Relaxed structures from a DFT study of Si3H8 adsorbed on Si-terminated IrSi(011) (axes b < a < c) precovered with 8.9 Cl per nm²

They can include metastable forms and reference structures, such as a clean host or a free molecule. Learned potentials proposed many of the starting structures, and made any amorphous part.

A slab (Cl14H8Ir48Si51), relaxed in rev-vdW-DF2 with the first 48 atoms held:
121
Lattice="13.176 0 0 -5.5698 11.9409 0 0 0 27.5" pbc="T T F"
Si 6.923 2.416 6
Si -0.296 2.818 6
Si 2.237 5.401 6
Si 8.194 5.803 6
Si -2.449 8.386 6
Si 3.507 8.788 6
Si 6.04 11.371 6
Si -1.179 11.774 6
Ir 0.398 0.6 6.788
Ir 4.62 2.107 6.788
Ir 8.888 3.585 6.788
Ir -0.066 5.092 6.788
Ir 4.201 6.571 6.788
Ir 8.423 8.078 6.788
Ir -0.485 9.556 6.788
Ir 3.737 11.063 6.788
Ir 6.696 0.194 7.05
Ir 10.963 1.672 7.05
Ir 2.009 3.179 7.05
Ir 6.277 4.657 7.05
Ir -2.677 6.164 7.05
Ir 1.59 7.643 7.05
Ir 5.812 9.15 7.05
Ir -3.096 10.628 7.05
Si 2.703 0.961 7.837
Si 8.66 1.364 7.837
Si 11.193 3.947 7.837
Si 3.973 4.349 7.837
Si 6.506 6.932 7.837
Si -0.713 7.334 7.837
Si 1.82 9.917 7.837
Si 7.777 10.319 7.837
Si 12.434 0.724 8.916
Si 5.215 1.126 8.916
Si 7.747 3.709 8.916
Si 0.528 4.111 8.916
Si 3.061 6.694 8.916
Si 9.018 7.096 8.916
Si -1.625 9.68 8.916
Si 4.331 10.082 8.916
Ir 10.131 0.415 9.704
Ir 1.222 1.894 9.704
Ir 5.444 3.401 9.704
Ir 9.712 4.879 9.704
Ir 0.758 6.386 9.704
Ir 5.025 7.864 9.704
Ir -3.929 9.371 9.704
Ir 0.339 10.849 9.704
Ir -1.368 2.981 9.881
Ir 2.835 4.494 9.88
Ir 7.527 1.526 9.991
Ir 7.111 5.971 9.963
Ir -1.834 7.493 9.985
Ir 2.438 8.965 9.996
Ir 6.644 10.453 9.95
Ir -2.245 11.938 9.987
Si 3.501 2.292 10.738
Si 9.53 2.664 10.713
Si -1.181 5.263 10.747
Si -4.526 11.604 10.745
Si 4.807 5.63 10.771
Si 7.325 8.251 10.768
Si 0.161 8.622 10.786
Si 2.619 11.267 10.759
Si 6.054 2.492 11.839
Si 8.623 5.084 11.825
Si 3.942 8.04 11.828
Si -3.271 8.51 11.841
Si -0.729 11.053 11.846
Si 0.126 2.111 11.897
Si 1.397 5.484 11.862
Si 5.214 11.455 11.859
Ir 10.978 1.82 12.448
Ir 2.134 3.283 12.478
Ir 6.78 0.29 12.638
Ir 6.338 4.764 12.573
Ir -2.607 6.267 12.595
Ir 1.656 7.741 12.622
Ir 5.897 9.24 12.567
Ir -0.522 4.321 12.748
Ir -3.028 10.77 12.661
Ir 7.487 11.801 12.718
Ir 8.389 2.841 12.793
Ir 7.977 7.356 12.847
Ir -0.952 8.822 12.85
Ir 3.275 10.274 12.775
Ir 4.142 1.377 12.852
Ir 3.744 5.848 12.864
Si 9.119 0.652 13.622
Si 1.799 1.086 13.62
Si 10.436 3.87 13.637
Si 4.206 3.643 13.713
Si -0.373 6.568 13.669
Si 5.753 6.91 13.703
Si 8.109 9.638 13.655
Si 1.055 9.917 13.697
Cl 5.531 0.66 14.728
Cl 7.156 3.769 14.687
Cl 9.365 6.584 14.72
Cl 2.486 6.773 14.745
Cl 4.658 9.561 14.682
Cl -2.189 9.791 14.749
Cl 1.474 1.305 15.65
Cl 9.246 0.617 15.682
Cl 10.642 3.754 15.687
Cl -0.496 6.564 15.736
Cl 7.919 9.795 15.71
Cl 4.1 3.665 15.779
Cl 5.852 6.8 15.769
Cl 1.16 9.834 15.763
H -1.554 11.599 17.015
H 6.82 2.042 17.125
Si 6.549 2.566 18.496
H 6.704 4.053 18.477
Si -1.617 11.667 18.505
H 3.365 2.839 18.631
H -2.971 11.212 18.944
H -0.592 10.733 19.062
Si 4.401 1.921 19.199
H 7.568 1.988 19.424
H 4.321 2.012 20.691

A slab (Cl14H8Ir48Si51), relaxed in rev-vdW-DF2 with the first 48 atoms held:
121
Lattice="13.176 0 0 -5.5698 11.9409 0 0 0 27.5" pbc="T T F"
Si 6.923 2.416 6
Si -0.296 2.818 6
Si 2.237 5.401 6
Si 8.194 5.803 6
Si -2.449 8.386 6
Si 3.507 8.788 6
Si 6.04 11.371 6
Si -1.179 11.774 6
Ir 0.398 0.6 6.788
Ir 4.62 2.107 6.788
Ir 8.888 3.585 6.788
Ir -0.066 5.092 6.788
Ir 4.201 6.571 6.788
Ir 8.423 8.078 6.788
Ir -0.485 9.556 6.788
Ir 3.737 11.063 6.788
Ir 6.696 0.194 7.05
Ir 10.963 1.672 7.05
Ir 2.009 3.179 7.05
Ir 6.277 4.657 7.05
Ir -2.677 6.164 7.05
Ir 1.59 7.643 7.05
Ir 5.812 9.15 7.05
Ir -3.096 10.628 7.05
Si 2.703 0.961 7.837
Si 8.66 1.364 7.837
Si 11.193 3.947 7.837
Si 3.973 4.349 7.837
Si 6.506 6.932 7.837
Si -0.713 7.334 7.837
Si 1.82 9.917 7.837
Si 7.777 10.319 7.837
Si 12.434 0.724 8.916
Si 5.215 1.126 8.916
Si 7.747 3.709 8.916
Si 0.528 4.111 8.916
Si 3.061 6.694 8.916
Si 9.018 7.096 8.916
Si -1.625 9.68 8.916
Si 4.331 10.082 8.916
Ir 10.131 0.415 9.704
Ir 1.222 1.894 9.704
Ir 5.444 3.401 9.704
Ir 9.712 4.879 9.704
Ir 0.758 6.386 9.704
Ir 5.025 7.864 9.704
Ir -3.929 9.371 9.704
Ir 0.339 10.849 9.704
Ir -1.367 2.982 9.882
Ir 2.836 4.494 9.882
Ir 6.643 10.453 9.948
Ir 3.326 0 9.99
Ir 7.527 1.527 9.992
Ir 7.113 5.972 9.969
Ir -1.834 7.493 9.986
Ir 2.439 8.965 9.994
Si 3.498 2.296 10.738
Si 9.533 2.663 10.714
Si -1.18 5.262 10.749
Si -4.528 11.606 10.743
Si 4.808 5.629 10.773
Si 7.322 8.255 10.765
Si 0.163 8.622 10.78
Si 2.619 11.267 10.76
Si 6.055 2.491 11.84
Si 8.622 5.078 11.825
Si 3.94 8.036 11.829
Si -3.277 8.504 11.84
Si -0.729 11.052 11.845
Si 0.128 2.11 11.901
Si 1.399 5.479 11.86
Si 5.212 11.454 11.86
Ir 10.98 1.82 12.45
Ir 2.135 3.279 12.487
Ir 6.782 0.289 12.64
Ir 6.336 4.758 12.581
Ir -2.608 6.263 12.592
Ir 1.652 7.739 12.614
Ir 5.895 9.238 12.564
Ir -3.032 10.764 12.653
Ir 7.485 11.799 12.716
Ir 4.144 1.366 12.838
Ir 8.391 2.839 12.793
Ir -0.518 4.324 12.755
Ir 7.971 7.345 12.837
Ir -0.958 8.821 12.836
Ir 3.275 10.272 12.775
Ir 3.741 5.844 12.864
Si 9.118 0.65 13.624
Si 1.804 1.075 13.617
Si 10.438 3.87 13.636
Si 8.106 9.633 13.648
Si 4.211 3.635 13.712
Si -0.378 6.574 13.668
Si 5.748 6.909 13.703
Si 1.052 9.915 13.688
Cl 5.532 0.667 14.73
Cl 7.175 3.77 14.692
Cl 9.36 6.584 14.714
Cl 2.46 6.747 14.739
Cl 4.652 9.551 14.683
Cl -2.189 9.809 14.746
Cl 9.241 0.622 15.684
Cl 1.528 1.238 15.654
Cl 10.67 3.762 15.685
Cl -0.536 6.64 15.733
Cl 7.914 9.775 15.702
Cl 4.141 3.646 15.776
Cl 5.849 6.797 15.768
Cl 1.151 9.83 15.751
H 1.169 4.274 16.659
H 3.287 7.978 17.312
Si 1.091 4.205 18.145
H 1.154 2.77 18.562
H -0.223 4.768 18.584
Si 2.784 7.708 18.69
H 4.158 4.844 18.756
H 1.386 8.227 18.796
Si 2.831 5.408 19.162
H 3.642 8.453 19.661
H 2.702 5.23 20.643

A slab (Cl14H8Ir48Si51), relaxed in rev-vdW-DF2 with the first 48 atoms held:
121
Lattice="13.176 0 0 -5.5698 11.9409 0 0 0 27.5" pbc="T T F"
Si 6.923 2.416 6
Si -0.296 2.818 6
Si 2.237 5.401 6
Si 8.194 5.803 6
Si -2.449 8.386 6
Si 3.507 8.788 6
Si 6.04 11.371 6
Si -1.179 11.774 6
Ir 0.398 0.6 6.788
Ir 4.62 2.107 6.788
Ir 8.888 3.585 6.788
Ir -0.066 5.092 6.788
Ir 4.201 6.571 6.788
Ir 8.423 8.078 6.788
Ir -0.485 9.556 6.788
Ir 3.737 11.063 6.788
Ir 6.696 0.194 7.05
Ir 10.963 1.672 7.05
Ir 2.009 3.179 7.05
Ir 6.277 4.657 7.05
Ir -2.677 6.164 7.05
Ir 1.59 7.643 7.05
Ir 5.812 9.15 7.05
Ir -3.096 10.628 7.05
Si 2.703 0.961 7.837
Si 8.66 1.364 7.837
Si 11.193 3.947 7.837
Si 3.973 4.349 7.837
Si 6.506 6.932 7.837
Si -0.713 7.334 7.837
Si 1.82 9.917 7.837
Si 7.777 10.319 7.837
Si 12.434 0.724 8.916
Si 5.215 1.126 8.916
Si 7.747 3.709 8.916
Si 0.528 4.111 8.916
Si 3.061 6.694 8.916
Si 9.018 7.096 8.916
Si -1.625 9.68 8.916
Si 4.331 10.082 8.916
Ir 10.131 0.415 9.704
Ir 1.222 1.894 9.704
Ir 5.444 3.401 9.704
Ir 9.712 4.879 9.704
Ir 0.758 6.386 9.704
Ir 5.025 7.864 9.704
Ir -3.929 9.371 9.704
Ir 0.339 10.849 9.704
Ir -1.369 2.98 9.881
Ir 2.836 4.495 9.881
Ir 6.644 10.454 9.949
Ir 3.327 0 9.993
Ir 7.526 1.525 9.989
Ir 7.112 5.972 9.967
Ir -1.835 7.491 9.978
Ir 2.437 8.965 9.998
Si 3.5 2.296 10.736
Si 9.528 2.664 10.715
Si -1.18 5.263 10.743
Si -4.526 11.604 10.746
Si 4.808 5.63 10.77
Si 7.325 8.254 10.765
Si 0.157 8.62 10.79
Si 2.617 11.268 10.759
Si 6.056 2.491 11.84
Si 8.623 5.081 11.825
Si 3.94 8.037 11.828
Si -3.268 8.509 11.84
Si -0.726 11.051 11.848
Si 0.127 2.108 11.898
Si 1.397 5.483 11.862
Si 5.214 11.454 11.858
Ir 10.979 1.819 12.447
Ir 2.133 3.279 12.479
Ir 6.784 0.292 12.642
Ir 6.336 4.759 12.577
Ir -2.603 6.269 12.586
Ir 1.655 7.739 12.627
Ir 5.897 9.237 12.563
Ir -0.522 4.32 12.745
Ir -3.028 10.765 12.665
Ir 7.487 11.798 12.718
Ir 4.142 1.367 12.841
Ir 8.394 2.844 12.798
Ir 7.975 7.348 12.838
Ir 3.275 10.27 12.773
Ir 3.741 5.845 12.86
Ir -0.946 8.828 12.858
Si 9.12 0.651 13.622
Si 1.8 1.082 13.62
Si 10.44 3.87 13.636
Si 4.205 3.637 13.709
Si -0.373 6.567 13.669
Si 5.75 6.911 13.694
Si 8.11 9.633 13.651
Si 1.058 9.918 13.702
Cl 5.526 0.665 14.73
Cl 7.159 3.775 14.692
Cl 9.371 6.584 14.71
Cl 2.487 6.77 14.747
Cl 4.66 9.565 14.679
Cl -2.189 9.805 14.76
Cl 9.257 0.617 15.68
Cl 1.502 1.279 15.654
Cl 10.663 3.75 15.683
Cl -0.499 6.562 15.735
Cl 7.915 9.772 15.706
Cl 4.102 3.659 15.774
Cl 5.837 6.807 15.762
Cl 1.169 9.837 15.767
H 6.957 2.138 17.135
H 8.512 5.421 17.216
H 5.008 5.109 18.386
H 5.078 1.512 18.536
Si 6.386 2.235 18.512
Si 8.13 5.656 18.64
H 7.973 7.126 18.856
Si 6.153 4.489 19.123
H 7.328 1.558 19.455
H 9.238 5.158 19.511
H 5.858 4.582 20.588

A slab (Cl14H8Ir48Si51), relaxed in rev-vdW-DF2 with the first 48 atoms held:
121
Lattice="13.176 0 0 -5.5698 11.9409 0 0 0 27.5" pbc="T T F"
Si 6.923 2.416 6
Si -0.296 2.818 6
Si 2.237 5.401 6
Si 8.194 5.803 6
Si -2.449 8.386 6
Si 3.507 8.788 6
Si 6.04 11.371 6
Si -1.179 11.774 6
Ir 0.398 0.6 6.788
Ir 4.62 2.107 6.788
Ir 8.888 3.585 6.788
Ir -0.066 5.092 6.788
Ir 4.201 6.571 6.788
Ir 8.423 8.078 6.788
Ir -0.485 9.556 6.788
Ir 3.737 11.063 6.788
Ir 6.696 0.194 7.05
Ir 10.963 1.672 7.05
Ir 2.009 3.179 7.05
Ir 6.277 4.657 7.05
Ir -2.677 6.164 7.05
Ir 1.59 7.643 7.05
Ir 5.812 9.15 7.05
Ir -3.096 10.628 7.05
Si 2.703 0.961 7.837
Si 8.66 1.364 7.837
Si 11.193 3.947 7.837
Si 3.973 4.349 7.837
Si 6.506 6.932 7.837
Si -0.713 7.334 7.837
Si 1.82 9.917 7.837
Si 7.777 10.319 7.837
Si 12.434 0.724 8.916
Si 5.215 1.126 8.916
Si 7.747 3.709 8.916
Si 0.528 4.111 8.916
Si 3.061 6.694 8.916
Si 9.018 7.096 8.916
Si -1.625 9.68 8.916
Si 4.331 10.082 8.916
Ir 10.131 0.415 9.704
Ir 1.222 1.894 9.704
Ir 5.444 3.401 9.704
Ir 9.712 4.879 9.704
Ir 0.758 6.386 9.704
Ir 5.025 7.864 9.704
Ir -3.929 9.371 9.704
Ir 0.339 10.849 9.704
Ir -1.369 2.98 9.881
Ir 2.836 4.495 9.881
Ir 6.644 10.453 9.949
Ir 3.327 -0.001 9.993
Ir 7.526 1.525 9.989
Ir 7.112 5.972 9.966
Ir -1.835 7.491 9.978
Ir 2.437 8.965 9.998
Si 3.499 2.295 10.736
Si 9.528 2.664 10.714
Si -1.18 5.263 10.743
Si -4.526 11.603 10.745
Si 4.808 5.629 10.77
Si 7.325 8.253 10.765
Si 0.157 8.62 10.789
Si 2.617 11.268 10.759
Si 6.054 2.489 11.84
Si 8.622 5.08 11.825
Si 3.939 8.035 11.828
Si -3.269 8.508 11.84
Si -0.727 11.05 11.848
Si 0.126 2.106 11.898
Si 1.396 5.481 11.862
Si 5.213 11.452 11.858
Ir 10.978 1.817 12.446
Ir 2.132 3.277 12.478
Ir 6.783 0.29 12.641
Ir 6.336 4.758 12.574
Ir -2.604 6.268 12.586
Ir 1.654 7.737 12.625
Ir 5.896 9.236 12.563
Ir -0.523 4.318 12.745
Ir -3.029 10.764 12.664
Ir 7.486 11.797 12.718
Ir 4.141 1.367 12.842
Ir 8.392 2.843 12.797
Ir 7.975 7.347 12.838
Ir 3.274 10.268 12.771
Ir 3.74 5.842 12.859
Ir -0.948 8.826 12.856
Si 9.119 0.65 13.621
Si 1.799 1.081 13.62
Si 10.438 3.868 13.635
Si 4.203 3.636 13.71
Si -0.374 6.566 13.668
Si 5.749 6.909 13.694
Si 8.109 9.632 13.651
Si 1.057 9.916 13.7
Cl 5.524 0.662 14.73
Cl 7.157 3.773 14.691
Cl 9.37 6.581 14.71
Cl 2.485 6.767 14.746
Cl 4.658 9.563 14.678
Cl -2.19 9.802 14.759
Cl 9.257 0.614 15.679
Cl 1.502 1.275 15.654
Cl 10.661 3.748 15.683
Cl -0.5 6.561 15.735
Cl 7.914 9.77 15.706
Cl 4.102 3.658 15.774
Cl 5.836 6.805 15.761
Cl 1.168 9.835 15.765
H 6.969 2.134 17.132
H 8.509 5.434 17.212
H 5.026 5.108 18.398
H 5.077 1.513 18.518
Si 6.391 2.226 18.506
Si 8.148 5.643 18.646
H 8.001 7.109 18.894
Si 6.169 4.479 19.13
H 7.321 1.536 19.45
H 9.264 5.12 19.492
H 5.877 4.566 20.595

A slab (Cl14H8Ir48Si51), relaxed in rev-vdW-DF2 with the first 48 atoms held:
121
Lattice="13.176 0 0 -5.5698 11.9409 0 0 0 27.5" pbc="T T F"
Si 6.923 2.416 6
Si -0.296 2.818 6
Si 2.237 5.401 6
Si 8.194 5.803 6
Si -2.449 8.386 6
Si 3.507 8.788 6
Si 6.04 11.371 6
Si -1.179 11.774 6
Ir 0.398 0.6 6.788
Ir 4.62 2.107 6.788
Ir 8.888 3.585 6.788
Ir -0.066 5.092 6.788
Ir 4.201 6.571 6.788
Ir 8.423 8.078 6.788
Ir -0.485 9.556 6.788
Ir 3.737 11.063 6.788
Ir 6.696 0.194 7.05
Ir 10.963 1.672 7.05
Ir 2.009 3.179 7.05
Ir 6.277 4.657 7.05
Ir -2.677 6.164 7.05
Ir 1.59 7.643 7.05
Ir 5.812 9.15 7.05
Ir -3.096 10.628 7.05
Si 2.703 0.961 7.837
Si 8.66 1.364 7.837
Si 11.193 3.947 7.837
Si 3.973 4.349 7.837
Si 6.506 6.932 7.837
Si -0.713 7.334 7.837
Si 1.82 9.917 7.837
Si 7.777 10.319 7.837
Si 12.434 0.724 8.916
Si 5.215 1.126 8.916
Si 7.747 3.709 8.916
Si 0.528 4.111 8.916
Si 3.061 6.694 8.916
Si 9.018 7.096 8.916
Si -1.625 9.68 8.916
Si 4.331 10.082 8.916
Ir 10.131 0.415 9.704
Ir 1.222 1.894 9.704
Ir 5.444 3.401 9.704
Ir 9.712 4.879 9.704
Ir 0.758 6.386 9.704
Ir 5.025 7.864 9.704
Ir -3.929 9.371 9.704
Ir 0.339 10.849 9.704
Ir -1.368 2.982 9.881
Ir 2.835 4.491 9.88
Ir 7.527 1.528 9.992
Ir 7.109 5.969 9.959
Ir -1.833 7.495 9.988
Ir 2.439 8.966 9.996
Ir 6.644 10.452 9.952
Ir -2.247 11.936 9.981
Si 3.503 2.286 10.745
Si 9.53 2.666 10.713
Si -1.182 5.265 10.747
Si -4.524 11.603 10.745
Si 4.806 5.629 10.776
Si 7.325 8.248 10.774
Si 0.163 8.624 10.784
Si 2.62 11.269 10.757
Si 6.052 2.501 11.842
Si 8.623 5.091 11.825
Si 3.947 8.043 11.83
Si -3.271 8.518 11.843
Si -0.733 11.062 11.845
Si 0.127 2.115 11.894
Si 1.399 5.488 11.861
Si 5.215 11.457 11.858
Ir 10.978 1.824 12.448
Ir 2.136 3.289 12.478
Ir 6.778 0.295 12.631
Ir 6.344 4.773 12.576
Ir -2.608 6.271 12.597
Ir 1.659 7.744 12.621
Ir 5.897 9.244 12.576
Ir -0.521 4.325 12.747
Ir -3.025 10.782 12.669
Ir 7.486 11.803 12.715
Ir 8.386 2.844 12.79
Ir -0.954 8.823 12.845
Ir 3.276 10.279 12.774
Ir 4.145 1.397 12.871
Ir 3.747 5.851 12.873
Ir 7.982 7.371 12.858
Si 9.118 0.658 13.621
Si 1.793 1.096 13.618
Si 10.436 3.874 13.634
Si 4.197 3.651 13.738
Si -0.371 6.571 13.668
Si 5.757 6.918 13.707
Si 8.112 9.649 13.663
Si 1.054 9.921 13.687
Cl 5.553 0.663 14.729
Cl 7.158 3.767 14.692
Cl 9.371 6.59 14.725
Cl 2.488 6.782 14.747
Cl 4.659 9.578 14.688
Cl -2.181 9.794 14.755
Cl 1.392 1.36 15.627
Cl 9.219 0.632 15.682
Cl 10.65 3.756 15.683
Cl -0.494 6.572 15.734
Cl 7.926 9.81 15.717
Cl 4.101 3.66 15.803
Cl 5.852 6.813 15.773
Cl 1.162 9.83 15.753
H 3.822 0.067 16.792
H 6.443 2.09 18.01
H -0.583 8.792 18.199
H 1.735 11.773 18.217
H -2.991 9.06 18.307
Si -1.459 11.859 18.25
Si 6.251 0.775 18.696
Si -1.687 9.591 18.81
H 3.089 0.725 18.992
H 6.427 0.971 20.166
H -1.637 9.413 20.293
